According to HSE06, silver bismuth telluride [P2$_1$2$_1$2$_1$] has a computed E$_{gap}$ of 1.03 eV. Experimentally, AgBiTe2 (rocksalt (B1), Fm-3m) has a band gap of 0.3 eV.
At the PBE level, LiCr(CN$_2$)$_2$ [C2/c] shows an E$_{form}$ of -0.27 eV per atom.
At the r²SCAN level, GdZnCl$_5$ [P4/n] shows a maximum local moment m$_{max}$ of 6.94 μB, a magnetization of 0.00 T and an energy change from FM to the most stable non-FM ordering of -1 meV per magnetic atom.
According to PBE, GdSc$_2$O$_4$ [Cmcm] has a net magnetic moment μ of 0.00 μB/atom.
According to PBE, CrNiAs [P-62m] (no spin) has a G of 74 GPa and a Young's modulus of 197 GPa.
At the r2SCAN+rVV10 level, Gd$_2$CBr [P6$_3$/mmc] shows a maximum local moment m$_{max}$ of 7.04 μB, a magnetization of 2.02 T, an absolute value of the spin polarization at E$_F$ of 29 % and an energy change from FM to the most stable non-FM ordering of 11 meV per magnetic atom.
According to r2SCAN+rVV10, GdCu$_2$BSe$_4$ [P3$_1$21] (remark: the magnetic order is undecided) has a net magnetic moment μ of 0.00 μB/atom.
According to PBE, CaPb$_3$ [Pm$\bar{3}$m] has an E$_{form}$ of -0.33 eV per atom.
At the PBE level, Cs$_3$BiTe$_3$ [R3c] shows a computed minimum direct energy gap of 1.64 eV.
According to PBE, Mg$_7$V$_2$O$_9$ [P$\bar{3}$1m] has an E$_{form}$ of -2.44 eV per atom.
According to r²SCAN, Th(PO$_4$)F [P2$_1$/c] has a computed E$_{gap}$ of 5.01 eV.
According to HSE06, Cs2PdBr4 [P4/mmm] has a computed E$_{gap}$ of 2.86 eV.
According to r2SCAN+U, KFeMoO$_5$ [Ima2] has a maximum local moment m$_{max}$ of 3.67 μB, a magnetization of 0.00 T and an energy change from FM to the most stable non-FM ordering of -222 meV per magnetic atom.
At the r2SCAN+rVV10 level, rubidium hexafluoroantimonate [R$\bar{3}$] shows a volume per atom of 15.3 Å³ per atom.
At the r2SCAN+U+rVV10 level, KPdCrF$_6$ [F$\bar{4}$3m] shows a net magnetic moment μ of 0.56 μB/atom.
According to r²SCAN, CeNi$_4$Ga [Cmmm] (remark: the magnetic order is undecided) has a net magnetic moment μ of 0.00 μB/atom.
According to r²SCAN, Lu2Ni3B6 [Cmmm] has a maximum local moment m$_{max}$ of 0.23 μB, a magnetization of 0.04 T, an absolute value of the spin polarization at E$_F$ of 9 % and an energy change from FM to the most stable non-FM ordering of 3 meV per magnetic atom.
At the r2SCAN+rVV10 level, LaAsSe [P2$_1$/m] shows a net magnetic moment μ of 0.00 μB/atom.
According to r²SCAN, Pd$_3$H$_2$ [P$\bar{3}$m1] (element: H) has an average binding energy of the H atoms of 0.15 eV per atom, a ΔV/V$_0$ on H insertion (V$_0$ = volume of the H-free host) of 10.7 %, an energy above the convex hull of competing phases for the host emptied of all hydrogen of 1 meV atom⁻¹, an absolute H-induced volumetric strain relative to the emptied crystal of 10.7 % and an average binding energy E$_b$ of hydrogen of 0.15 eV.
According to r²SCAN, LuMn$_6$GaGe$_5$ [P$\bar{6}$m2] has a D$_{calc}$ of 8.24 g/cm^3, a decomposition energy ΔE$_d$ (compound minus competing phases) of 17 meV atom⁻¹, a cohesive energy per atom of 3.82 eV per atom and a D(E$_F$) of 0.38 per eV per atom.
At the r²SCAN level, Cr$_2$TaWO$_8$ [Imm2] shows a D$_{calc}$ of 7.70 g/cm^3 and a cohesive energy per atom of 6.35 eV per atom.
At the r²SCAN level, AgSnTe2 [Pmmn] shows an E$_{form}$ of -0.18 eV per atom.
At the r²SCAN level, Ti$_2$AuZn [I4/mmm] shows a D$_{calc}$ of 9.22 g/cm^3, a decomposition energy ΔE$_d$ (compound minus competing phases) of 12 meV atom⁻¹, a cohesive energy per atom of 3.94 eV per atom and a D(E$_F$) of 0.58 per eV per atom.
According to PBEsol+DMFT at 600 K, paramagnetic, Sr$_2$MgMn$_2$Sb$_2$O$_2$ [I4/mmm] (double counting: following, kelvin: 600) has an E$_g$ (DMFT, paramagnetic) of 1.0 eV, a largest long-lived local moment along one axis in paramagnetic DMFT of 4.6 μB and a largest DMFT instantaneous local moment m$_{inst}$ along the spin quantisation axis of 4.66 μB.
At the r2SCAN+U level, MnPd$_2$F$_6$ [Pbcn] shows a D$_{calc}$ of 5.22 g/cm^3 and a decomposition energy ΔE$_d$ (compound minus competing phases) of 16 meV atom⁻¹.
At the PBE level, KCu$_2$VS$_4$ [Ama2] shows a volume per atom of 23.0 Å³ per atom.
At the r²SCAN level, Li$_2$PtSi [F$\bar{4}$3m] shows a net magnetic moment μ of 0.00 μB/atom.
According to r2SCAN+U, YFeIrO$_6$ [P312] has a D$_{calc}$ of 6.51 g/cm^3 and a decomposition energy ΔE$_d$ (compound minus competing phases) of 20 meV atom⁻¹.
According to r2SCAN+U, Sr$_4$Fe$_3$MoO$_{12}$ [P4/mmm] has a net magnetic moment μ of 0.20 μB/atom.
According to PBE, Na$_2$Ti$_2$Sb$_2$O [I4/mmm] has a D$_{calc}$ of 4.60 g/cm^3, a decomposition energy ΔE$_d$ (compound minus competing phases) of -36 meV atom⁻¹, a cohesive energy per atom of 4.12 eV per atom and a D(E$_F$) of 0.55 per eV per atom.
At the r²SCAN level, Li$_2$SrMn$_2$N$_2$ [I4$_1$/amd] shows a D$_{calc}$ of 3.96 g/cm^3, a decomposition energy ΔE$_d$ (compound minus competing phases) of -21 meV atom⁻¹, a cohesive energy per atom of 3.60 eV per atom and a D(E$_F$) of 0.22 per eV per atom.
According to r2SCAN+rVV10, Lu$_3$Zn$_2$P$_3$S$_2$ [R3m] (spin-unpolarized) has a D$_{calc}$ of 6.55 g/cm^3 and a cohesive energy per atom of 4.84 eV per atom.